Calculated properties

compound, space group, functional, result
orthorhombic Ca4Sb6O13, Amm2, HSE, calculated smallest valence-to-conduction band separation at the same k-point 2.90 eV; calculated SOC-corrected band gap 2.86 eV; density 4.99 g cm⁻³; energy above the convex hull of competing phases 56 meV/atom
NaBa4Lu3H6O6, R-3c, r²SCAN, V/N 16 Å3/atom